We ran r²SCAN on HSE06 geometries on a C_{N} center in wurtzite aluminum nitride (charge +2, spin 1/2, about Cs symmetry, nucleus: Al with 3 N at 1.84 to 1.89 Å and 1 C at 2.30 Å, 2.3 Å from the atom with the most spin, mean of 2 alike) (remark: this charge is never the stable one; the ground state is unsure; the isotropic part lacks core polarization) and found that its a_iso(²⁷Al) is 28.1 MHz and its ²⁷Al dipolar hyperfine coupling b (A_∥ = a_iso + 2b) is 7.86 MHz. When the Mg_{Al}–Hᵢ complex in α-alumina (space group R3̄c) (charge +1, spin 1/2, about C1 symmetry, nucleus: Al with 6 O at 1.83 to 1.99 Å, 1.88 Å from the atom with the most spin) is calculated with DD-PBE0 on HSE06 geometries (remark: this charge is never the stable one; the isotropic part lacks core polarization), the a_iso(²⁷Al) is -24.5 MHz and the ²⁷Al dipolar hyperfine coupling b (A_∥ = a_iso + 2b) is 1.18 MHz.